- cubic AlIrTiMg in F-43m, No. 216: HSE volume per atom 14.8 Å³ per atom
- FeCo6Ni2 in Immm: GGA-PBEsol max. atomic spin moment m$_{s}$ 2.422 Bohr magnetons